Calculated properties

With rev-vdW-DF2, we obtain for Ni(dmap) adsorbed on Ni/Si-terminated NiSi(010) (axes b < a < c) (dmap: 1-dimethylamino-2-propoxide) a net charge of the adsorbed species by Bader analysis of -0.82 e, a work function change upon adsorption at one adsorbate per 1.16 nm² of -1.22 eV and an ω_max of the adsorbate (harmonic) of 3044 cm-1.

Calculations on V_O near the a-Al₂O₃/a-InGaZn₄O₇ interface (1.4 Å into the amorphous InGaZn4O7 from interface 2, at a site bonded to 2 In + 2 Zn) with HISS (remark: one site in one model; shallow levels aren't counted; a lower structure may be missing) yield a stable charge state at the VBM of amorphous InGaZn₄O₇ of 2 e and a stable charge state with the Fermi level at the conduction band minimum of a-InGaZn₄O₇ of 0.00 e.

Calculations on the gas-phase reaction e + Nb(SH) → Nb⁺ + SH + 2e with r2SCAN-D4//ωB97X-D3(BJ) (remark: not checked against measurements; an atom's spin-orbit lowering may be too small) yield a thermochemical reaction threshold ΔE(0 K) of 10.62 eV.

Calculations on a nearest-neighbor B_Si–F_C pair in 4H-SiC (in its lowest form at each charge) with HSE06 (remark: not checked against measurements) yield a change in defect formation energy at -1.5% volumetric strain under hydrostatic deformation, charge state 0 of -35 meV, a change in defect formation energy at +1.5% volumetric strain under hydrostatic deformation, charge state 0 of 26 meV, a formation enthalpy change of the defect in charge state 0 with -2% equibiaxial strain in the (001) plane of -345 meV, a formation enthalpy change of the defect in charge state 0 with +2% equibiaxial strain in the (001) plane of 176 meV, a strain-induced shift in formation energy for the lowest-energy defect orientation, uniaxial stress along [100], -1% strain, q = 0 of -221 meV and a strain-induced shift in formation energy for the lowest-energy defect orientation, uniaxial stress along [100], +1% strain, q = 0 of -37 meV.

With r²SCAN, we obtain for a Zn atom (bonded to 4 O at 1.95 to 2.02 Å) in amorphous In-Ga-Zn oxide (In:Ga:Zn = 1:1:4) (defect-free, quenched sample 3) (remark: such values missed their lab check; a learned potential made the glass) a nuclear quadrupole coupling constant C_Q of ⁶⁷Zn of 16.4 MHz and an EFG asymmetry parameter η of 0.26.

Calculations on the gas-phase ion-pair formation e⁻ + HfCp2Br2 → HfCpBr2⁺ + Cp⁻ + e⁻ with B2GP-PLYP-D3(BJ)//ωB97X-D3(BJ) (remark: not checked against measurements) yield a thermochemical reaction threshold ΔE(0 K) of 9.01 eV.

With r²SCAN, we obtain for β-Ga2O3 (C2/m) with B on 8.33% of the Ga sites (3.2×10²¹ cm⁻³) (periodic array of neutral dopants, site beside 4 O, at the undoped r2SCAN lattice) (remark: not checked against measurements) a mean stress-free linear lattice strain of -0.492 %, a lattice strain along a if the cell were freed of 1.096 %, a lattice strain along b if the cell were freed of -2.058 %, a lattice strain normal to a and b if the cell were freed of -0.514 %, a solute lattice expansion coefficient (linear strain per solute number density) of -1.55 Å³ and a theoretical shift in band-gap energy when only the dopants' lattice strain is included of 0.097 eV.

With r2SCAN+rVV10, we obtain for one W adatom on freestanding perfect 1H-MoS₂ monolayer with the in-plane lattice expanded by 6% biaxially (remark: this method missed its lab check) a binding energy at the most stable site, relative to the free atom (positive = bound) of 5.73 eV, a penetration transition-state energy vs. free atom of -3.24 eV, an adsorption energy at the most stable site relative to bulk W, negative if more stable than the bulk of 2.63 eV and a transition-state energy of through-layer migration, bulk tungsten as reference of 5.12 eV.